GaPSb (Sb fraction 0.4375)/GeSn (Sn fraction 0.03125) heterostructure grown on Ge(110) by HSE06 + spin-orbit coupling (remark: this method failed a lab check: barrier for electrons) -> conduction band offset (second layer relative to the first layer) -0.349 eV
Al17O21N3 in No. 1, substitutional S on the N site (SN), 1a site at x = 0.48, y = 0.24, z = 0.51, growth conditions giving the lowest defect formation energy by r2SCAN with HSE06 band edges (remark: further charges may be stable) -> defect formation energy at the valence band maximum (q = +1) -1.49 eV
Mg3Ga2S6 in R3 by r2SCAN -> polaronic hole mass 4.6 m_0
RuCr2Nb3 in No. 123 by r2SCAN -> mean spins by Hirshfeld partitioning (Cr) 0.76 μB
Zr6CrRu5 in Immm by r2SCAN -> Curie temperature 143 K, mean-field critical temperature 182 K, asymptotic Curie temperature 182 K, spin wave (SW) bandwidth W_SW 88 meV
FeAuI4 in I-4, 197Au Mössbauer spectrum by r2SCAN+rVV10 -> quadrupolar splitting for Au 0.01 mm/s, zz component of the Au electric-field-gradient tensor in its principal axis system 0.092 ×10²¹ V/m², (V_xx − V_yy)/V_zz at the Au site 0.00
VSnKCl6 in No. 149 by r2SCAN+U+rVV10 shifted to the HSE06 gap -> direct contribution to the absorption coefficient at 589 nm 12 per μm
Be4CdTe5 in No. 119, electron transport by HSE06 + spin-orbit coupling -> maximum power factor per unit relaxation time (PF/τ) at room temperature 12 ×10¹⁰ W/(m K² s)
Pd6CrMg in No. 123 by r2SCAN + spin-orbit coupling -> magnetic anisotropy energy density -0.26 MJ/m³, magnetocrystalline anisotropy energy -0.20 meV per magnetic atom
Zn6Mn in No. 166 by r2SCAN + spin-orbit coupling -> orbital magnetic moment of manganese with spins along c 0.009 Bohr magnetons, manganese orbital moment m_orb for S ∥ a 0.010 Bohr magnetons
MnLi4SbO6 in No. 5 by r2SCAN + spin-orbit coupling -> orbital moment of Mn with magnetisation in the [0.93 0.30 1] direction -0.015 Bohr magnetons, orbital moment of Mn with magnetisation in the [−0.66 1 −0.75] direction -0.015 Bohr magnetons
Fe8WSc3 in No. 160 by r2SCAN + spin-orbit coupling -> orbital magnetic moment of tungsten with spins along c 0.090 Bohr magnetons, tungsten orbital moment m_orb for S ∥ a 0.090 Bohr magnetons
cadmium uranate (CdUO4) in No. 65 by r2SCAN -> polaronic hole mass 12 m_0
protactinium oxytribromide (PaOBr3) in No. 12 by GW (G₀W₀@r2SCAN) -> calculated bandgap 3.78 eV
Sr2CoO4 in Pmmn by HSE06 -> maximum absolute local magnetic moment on Co (atomic-sphere integration) 2.80 Bohr magnetons, maximum absolute local magnetic moment on O (atomic-sphere integration) 0.18 Bohr magnetons
pyrite-type ruthenium disulfide in No. 205, based on the r2SCAN crystal structure by G0W0 and the Wannier-Mott model, for the lowest exciton, which may be dark or indirect (remark: estimated for the indirect exciton, with the direct one at 1.42 eV, and with the binding by the Wannier–Mott model) -> calculated optical band gap energy 1.18 eV; vs experimental value: band gap = 1.4 eV (laurite, approximate value)
IrRh3La2Si4 in No. 115, iridium-193 Mössbauer spectra by r2SCAN -> quadrupolar splitting for Ir -1.14 mm/s, zz component of the Ir electric-field-gradient tensor in its principal axis system -7.36 ×10²¹ V/m², (V_xx − V_yy)/V_zz at the Ir site 0.00
cristobalite-type boron arsenate, B self-interstitial (B_i) by DD-RSH-CAM (remark: further charges may be stable) -> (3+/+) thermodynamic transition level above the valence band edge 3.45 eV, (3+/+) thermodynamic transition level below the conduction band edge 6.08 eV, (+/0) thermodynamic transition level above the valence band edge 6.24 eV, donor ionization energy (+/0) 3.30 eV, acceptor ionization energy (0/-) 6.77 eV, (0/-) thermodynamic transition level below the conduction band edge 2.77 eV
TeSe5 in No. 5 by HSE06 + spin-orbit coupling -> undoped Seebeck coefficient α at 600 K (scattering rate ∝ DOS) -988 μV K⁻¹
Fe3Ge4 in No. 12 by r2SCAN + spin-orbit coupling -> magnetic anisotropy energy density 0.34 MJ/m³, magnetocrystalline anisotropy energy 0.074 meV per magnetic atom
MgSe2 in No. 166 by r2SCAN shifted to the HSE06 gap -> direct contribution to the absorption coefficient at 589 nm 13 per μm, ideal solar cell efficiency η (thickness L = 0.5 μm, direct absorption) 20.7 %
I4/mcm Fe2B(001) on 4H SiC(11-20) by r2SCAN+rVV10 -> shortest film–substrate distance 1.58 Å, interfacial dipole 0.80 eV
MoCu2Te4 in No. 121 by HSE06 + spin-orbit coupling -> relaxation-time-normalized electrical conductivity of the undoped crystal at 600 K 0.0066 ×10¹⁸ per Ω m s, relaxation-time-normalized electrical conductivity of the undoped crystal at 900 K 0.13 ×10¹⁸ per Ω m s
Mn2FeZnN in P4/mmm by r2SCAN + spin-orbit coupling -> magnetic anisotropy energy density 0.052 MJ/m³, magnetocrystalline anisotropy energy 0.0064 meV per magnetic atom
GaIrSr2 in No. 160, iridium-193 Mössbauer spectra by r2SCAN+rVV10 -> quadrupolar splitting for Ir 2.32 mm/s, zz component of the Ir electric-field-gradient tensor in its principal axis system 15.0 ×10²¹ V/m², (V_xx − V_yy)/V_zz at the Ir site 0.00
Nb13CuO33 in No. 12, substitutional Cl on the O site (ClO), 4i site, fractional coordinates 0.2, 0, 0.53, growth regime where this defect forms most readily by r2SCAN with HSE06 band edges (remark: further charges may be stable; By its imaginary polar vibration the perfect crystal would distort at 0 K, and these numbers are for the undistorted form) -> defect formation energy at the valence band maximum (q = +1) 0.54 eV, defect formation energy at the valence band maximum (q = 0) 2.51 eV
Hf2N2S in No. 71, electron transport by HSE06 + spin-orbit coupling -> maximum power factor per unit relaxation time (PF/τ) at room temperature 17 ×10¹⁰ W/(m K² s), maximum power factor per unit relaxation time (PF/τ) at 600 K 51 ×10¹⁰ W/(m K² s), maximum power factor per unit relaxation time (PF/τ) at 900 K 86 ×10¹⁰ W/(m K² s)
KHC3O2 in No. 14 by r2SCAN + spin-orbit coupling (remark: The holes are so heavy that they may hop rather than move in bands, which the calculation assumes) -> ratio of electrical conductivity to relaxation time along the highest-conductivity axis at 900 K without doping 3.2e-05 ×10¹⁸ per Ω m s, second-highest principal conductivity over scattering time at 900 K without doping 1.9e-05 ×10¹⁸ per Ω m s
AlGaAs (Al fraction 0.75)/GaPSb (Sb fraction 0.3125) heterostructure grown on GaAs(001) by HSE06 + spin-orbit coupling (remark: the electron barrier from the first layer into the second and hole barrier from the first layer into the second missed their lab checks) -> conduction band offset (second layer relative to the first layer) 0.139 eV
ZrRh2Au in P4/mmm, 197Au Mössbauer spectrum by r2SCAN -> quadrupolar splitting for Au -0.88 mm/s, zz component of the Au electric-field-gradient tensor in its principal axis system -8.25 ×10²¹ V/m², (V_xx − V_yy)/V_zz at the Au site 0.00
Sc2Pd2Au in C2/c by r2SCAN -> zz component of the Au electric-field-gradient tensor in its principal axis system 14.7 ×10²¹ V/m², (V_xx − V_yy)/V_zz at the Au site 0.44, absolute value of eQV_zz/h at the gold nucleus 195 MHz, highest ν_NQR(Au) 100 MHz
W2Sr3O9 in No. 15, W-on-Sr antisite defect (WSr), atomic position 4e: 0, 0.24, 0.25 by HSE06 -> (3+/2+) thermodynamic transition level above the valence band edge 3.64 eV, (3+/2+) thermodynamic transition level below the conduction band edge 0.66 eV